| Formula | Symmetry | System | Method | Remark | Result |
|---|---|---|---|---|---|
| K2TaNbO6 | P4/mmm | neutral O interstitial, 30-atom cell, from the pure elements | r2SCAN | - | defect formation energy 4.71 eV |
| cubic CdZn3O4 | #221 | - | MACE-MPA-0 (machine-learned potential) | doubtful: the cell and its end members may not have kept one structure | energy of mixing from CdO and ZnO in the Fm-3m structure 86.42 meV/atom |
| TiPtSiGe | Pmn21 | - | PBE | - | lattice constant a 3.620 Å; lattice constant b 5.595 Å; lattice constant c 6.377 Å; density 8.836 g/cm³; mean distance to the nearest neighbour 2.567 Å; shortest distance between two atoms 2.554 Å |
| tetragonal Ti2PbMgO6 | #107 | - | PBEsol | - | highest zone-centre vibration of the computed cell 836.4 cm⁻¹; hole mass (harmonic mean over directions) 0.739 m_e |
| orthorhombic AuLiS | #70 | neutral native Li interstitial, periodic cell with 24 atoms | PBEsol | - | calculated widest gap near the Fermi level 1.296 eV; calculated gap between filled and empty levels 0.000 eV |
| tetragonal WBa2TeO8 | #82 | - | TPSS | doubtful: it includes the strain energy of another functional's geometry | energy of formation -2.16 eV/atom |
| tetragonal V2InYO8 | #82 | neutral O vacancy (3-fold site), periodic cell with 24 atoms | r2SCAN | - | net spin moment of the cell 2 μB; largest spin moment on one atom 1.205 μB |
| (1 0 0) tetragonal TiHfO4 surface | #113 | slab thickness = 9.5 Å | PBE | - | mean distance to the nearest neighbour 1.899 Å; distance between the film's outermost nuclei 9.214 Å; shortest distance between two atoms 1.813 Å |